With LAK ΔSCF on r2SCAN geometries, we obtain for an In atom (neighbours O at 2.12, 2.14, 2.15, 2.19, 2.29 and 2.45 Å; nearest metal Ga at 3.16 Å; 2.88 Å from the defect) at interstitial H (charge +1; as a hydroxyl; nearest metals Ga at 2.5 Å, Zn at 2.6 Å, Zn at 2.8 Å, In at 2.9 Å and In at 2.9 Å) in amorphous oxide with a metal composition of In:Ga:Zn = 2:3:1 (remark: not checked against measurements; a learned potential made the glass; without the cell's charged background, about 0.2 eV higher per unit of positive charge) a ΔBE(In 3d) relative to the In mean in the defect-free film of 0.31 eV. Calculations on Y in fcc Cu at the Σ = 11 symmetric tilt boundary, GB plane (113), rotation axis [1$\bar{1}$0] (areal solute density 1/0.85 nm⁻²) with PBEsol (remark: the same calculation in r2SCAN missed its lab check) yield a minimum segregation energy over all sites, relative to a substitutional site in bulk Cu (negative if bound) of -0.63 eV. With DD-PBE0 on HSE06 geometries, we obtain for C on O's site next to Sr on Zr's site in monoclinic ZrO2 (P21/c) (charge -1, spin 1/2, on the O site with 3 Zr at a mean 2.09 Å, about C1 symmetry, nucleus: Zr with 7 O at 2.05 to 2.27 Å, 3.13 Å from the atom with the most spin) (remark: the isotropic part is numerically unsure by about 3 MHz; the isotropic part lacks core polarization) an a$_{iso}$(⁹¹Zr) of -15.3 MHz. Calculations on the ligand transfer F* + Ga(CH3)3 → CH3* + GaF(CH3)2, which hands CH3 to a top Si atom (originally bonded to 3 O and 1 F) on a-SiO$_{2}$ with 4.1 F/nm² (1.45 nm^2 surface supercell) with r2SCAN+rVV10 (remark: one patch of a glass that a learned potential made; the surface is metastable, as it has a lower form) yield a C-Si separation at the saddle point (bond formed in the reaction) of 2.10 Å, a Ga-F separation at the saddle point (bond formed in the reaction) of 2.01 Å, a gallium-carbon distance in the transition-state geometry, for the bond that breaks of 2.27 Å, a fluorine-silicon distance in the transition-state geometry, for the bond that breaks of 1.71 Å and a minimum possible magnitude of the TS imaginary frequency of 66 cm⁻¹. With HSE06+D3(BJ), we obtain for an O vacancy near the interface of amorphous HfO2 on monolayer WS2 (5.1 Å into the amorphous HfO2 from interface 2, at a site bonded to 3 Hf) (remark: one site in one model) a net magnetic moment (spin only) in charge state 0 of 0.00 Bohr magnetons and a shortest Hf-Hf distance across the vacancy in charge state 0 of 3.44 Å. Calculations on a C atom (in C5H7O2; bonded to O and 2 C; one of 2 alike) of reacted acetylacetone (enol) (split into C5H7O2 (on Si) and H (on N)) on clean β-Si$_{3}$N$_{4}$(10$\bar{1}$0) surface (coverage 0.76 × 10¹⁴ cm⁻²) with PBEsol ΔSCF on r2SCAN+rVV10 geometries (remark: not checked against measurements; other products may be lower; less sure, as electrons probably drifted into a level that the hole pulls down) yield a ΔE$_{B}$ C 1s vs. gas-phase Hacac C bonded to O and 2 C (C–O 1.25 Å, C–C 1.43–1.50 Å) of -0.63 eV. Calculations on the Sr$_{Hf}$–Ti$_{Hf}$ complex in monoclinic HfO$_{2}$ (charge -1, spin 1/2, about C1 symmetry, nucleus: Sr with 7 O at 2.27 to 2.55 Å, part of the defect, 4.45 Å from the atom with the most spin) with HSE06 (remark: this charge is never the stable one; the isotropic part lacks core polarization) yield an a$_{iso}$(⁸⁷Sr) of -7.85 MHz and an axial part (A∥ − A$_{iso}$)/2 of the ⁸⁷Sr hyperfine interaction of -2.12 MHz. Calculations on a B atom (in BH2; bonded to 2 H, and to N and Ti of the surface) of the adsorbed product of the step BH3 → BH2* + H* on TiN(100) (clean surface) (coverage 0.86 × 10¹⁴ cm⁻²) with r2SCAN on r2SCAN+rVV10 geometries (remark: the product may have lower forms) yield a net Bader charge of the boron atom in the ground state of 1.57 e, a Bader charge of B with the core hole (hole charge included) of 0.01 e and an extra electrons in the adsorbate's Bader volumes with the core hole relative to the ground state (overestimate of charge transfer) of 1.35. With rev-vdW-DF2//r2SCAN+rVV10, we obtain for the reaction LaH2* + Cl* → La vacancy + LaH2Cl(g) at a top La atom (originally bonded to 8 Cl) on LaCl$_{3}$ (10$\bar{1}$0) surface (1.96 nm^2 surface supercell) (remark: not checked against measurements) an etch product desorption energy of 4.92 eV. Calculations on the dissociation of adsorbed Si$_{3}$H$_{8}$ into adsorbed SiH$_{3}$SiH$_{2}$SiH$_{2}$ and H on the Si-terminated C54-TiSi$_{2}$(111) surface precovered with 4.4 CH$_{3}$CH(CH$_{3}$)O/nm² (cell cross-section 1.36 nm^2) with optB88-vdW//rev-vdW-DF2 (remark: the same calculation in rev-vdW-DF2 missed its lab check on clean surfaces' barriers; the layer has a lower arrangement that the search missed; the saddle has no imaginary mode on a rigid slab; the surface itself rearranges; counts from the reactant's rearranged layer; the top may be too high, as its layer is in a higher form than the reactant's; the search may have missed a lower arrangement of the layer; the barrier may be too low, as DFT didn't follow the whole path; it binds differently on the clean surface) yield a ΔE$_{TS}$ relative to the clean surface (gas-phase reference for both) of 2.20 eV. Calculations on an O atom (bonded to 1 Ga and 3 Zn; 3.73 Å from the defect) at an O vacancy with one H 4.8 Å away (charge -1; as H on metal; the missing O was bonded to 1 In and 2 Zn; the metals nearest to the vacant site are In at 1.4 Å, Zn at 2.0 Å, Zn at 2.5 Å, Zn at 3.1 Å and Zn at 3.3 Å) in amorphous oxide with a metal composition of In:Ga:Zn = 1:1:2 with r2SCAN (remark: such values missed their lab check; a learned potential made the glass; metals trap two of the electrons, and in HSE06 such forms are almost never as stable as charge +1) yield a nuclear quadrupole coupling constant C_Q of ¹⁷O of -2.29 MHz and an asymmetry parameter of the nuclear quadrupole interaction of 0.81. Calculations on the reaction Cu(dmap)2* → Cu(CH3N(CH3)CH2C(CH3)O)(dmap)* + H* on Al-terminated θ-CuAl2(001) precovered with 16.4 H per nm² (1.83 nm² cell, dmap: 1-dimethylamino-2-propoxide) with RPBE//rev-vdW-DF2 (remark: the surface itself rearranges; a bond is so stretched that an adsorbate may be little more than its pieces; the layer rearranges into a higher form than its reference, and a lower one may exist; an adsorbed state may be short-lived; it may split as it lands; the saddle has no imaginary mode on a rigid slab; may include a further rebuilding of the surface) yield an activation energy from the adsorbed reactant of 2.08 eV.